CaCuSn (Imm2, orthorhombic), r2SCAN structure, axes a < c < b by r2SCAN + SOC + Boltzmann transport with a constant mean free path (remark: the same calculation in r2SCAN missed its lab check; so anisotropic that a polycrystal's value can lie far from the mean) → apparent carrier conc. n_Hall at 295 K (from magnitude of avg. RH) 1.54 ×10²² cm⁻³, μH/λ at 295 K (mean free path λ in nm) 1.49 cm²/(V s)
Li/Nb co-doped zinc-blende GaN (16.7% Li and 16.7% Nb, as fractions of cation sites), stress-free, one quasi-random Ga32Li8Nb8N48 cell by r2SCAN (remark: not checked against measurements) → E − Ewz -20.4 meV per formula unit
C (Fd3̄m, cubic), substitutional magnesium (Mg_C), net spin 3 μB at charge +1 and 2 μB at charge 0 by DD-r2SCAN → trap level Et − Ev (0/+) 1.45 eV, trap depth Ec − Et (0/+) 4.13 eV
the reaction BH2OC(CH3)(CHC(CH3)(O))* → BHOC(CH3)(CHC(CH3)(O))* + H* on Ir(211) by RPBE//rev-vdW-DF2 (remark: not checked against measurements; a bond is so stretched that an adsorbate may be little more than its pieces; a lower, chelated state may have been missed) → ΔEr (each adsorbed species calculated separately) -0.52 eV
initially unpassivated, dimerized silicon (100) in the buckled p(2×2) structure, after adsorbing 3.4 iodine atoms per nm², reaction 1/2 I2(g) → I(surface), 1.18 nm² cell by RPA@PBEsol//r2SCAN+rVV10 (remark: r2SCAN+rVV10 missed its lab check on metals) → cumulative average reaction energy up to this coverage, starting from zero -1.92 eV
GaAlSb₂ (P4̄m2, tetragonal), tungsten incorporated on the aluminum sublattice (W_Al), an ordered alloy by HSE06 (remark: spin-orbit coupling matters here, and is left out; less sure for a partly filled d or f shell) → trap level Et − Ev (0/+) 0.61 eV, trap depth Ec − Et (0/+) 0.49 eV
S atom replacing Si at the coincident-lattice interface between tetragonal MoSi₂(110) and the (0001) face of Ru, one solute atom per 1.24 nm², matched at 7:19 surface cells, rotated by 4.2°, Ru strained by 1.6% and 1.3% by r2SCAN (remark: not checked against measurements; an idealized interface, with no sites tried inside the Ru; the conductor would break within itself first) → ΔEFS of a substitutional solute, bulk MoSi₂ site to MoSi₂ fracture surface (negative if bound) -2.64 eV
a-HfO₂ on a-InGaZnO₄, O vacancy (charge +2; 1.9 Å into the amorphous HfO2 from the interface; nearest its centre are O at 0.5 Å, Hf at 1.8 Å and Hf at 2.0 Å) in a stack by PBEsol on HSE06 geometries (remark: atoms' shifts narrowly missed their lab check; one small model of the interface; includes a wider rearrangement of the stack; atoms move off their sites; the defect has rebonded away from its first site) → defect-induced ΔEB(O 1s) (initial state, one atom 2.9 Å from the defect center, 3rd highest of 3 distinct values there) 0.15 eV, defect-induced O 1s core-level binding energy shift (initial-state approximation, single atom at 2.9 Å from the defect centre, 2nd highest in value of 3 groups there) 0.23 eV, initial-state O 1s binding-energy shift caused by the defect (mean over 2 atoms 2.9 Å from the defect's centre, the highest in value of 3 sorts there) 0.32 eV, change in initial-state O 1s binding energy caused by the defect at one atom 3.1 Å from its centre 0.14 eV, change in initial-state In 3d binding energy caused by the defect at one atom 3.2 Å from its centre 0.09 eV, change in initial-state O 1s binding energy caused by the defect at one atom 3.3 Å from its centre 0.36 eV
H-precovered InN(0001), reaction GaCl(g) + H* → GaHCl* (insertion in a surface bond) at a surface In atom, H on three top atoms in four, 1.30 nm² cell by RPBE//r2SCAN+rVV10 (remark: not checked against measurements) → E_ads before reaction (negative = bound) -0.95 eV, reaction energy relative to the separated reactants -0.93 eV
bond cleavage in NiCl₂* yielding NiCl* and Cl* on the Al/Ni-terminated (110) facet of NiAl decorated with Ni adatoms at 22.4 nm⁻², 0.94 nm² cell by RPBE//rev-vdW-DF2 (remark: this method puts whole depositions too far uphill; the surface itself rearranges; the layer rearranges into a higher form than its reference, and a lower one may exist; an adsorbed state may be short-lived; the layer rearranges into a lower form than its reference) → ΔEr (each adsorbed species calculated separately) -0.64 eV
Ga vacancy near the interface of SiO₂ on polar GaN, 5.9 Å into the GaN from interface 1, the Ga face, (0001), of GaN against SiO2, at a site bonded to 4 N by HSE06 (remark: one site in one model; the defect moves or rebonds away from this site; this method missed its lab check) → Fermi contact coupling of 14N at the atom carrying the most spin, charge state +4 33.6 MHz
the gas-phase protolysis RuCl4 + (CH3)3CNH2 → Ru((CH3)3CNH)Cl3 + HCl by PW6B95-D3(BJ)//ωB97X-D3(BJ) (remark: the same calculation in ωB97M-V missed its lab check on activation energies; a ground state's spin is unsure) → 298 K activation enthalpy for the singlet channel measured from the separated-reactant asymptote 24.3 kJ/mol